Computed values

When Mn3Se2 in P4mm, tetragonal is calculated with PBE, the magnetic moment per atom is 1.15 μB/atom.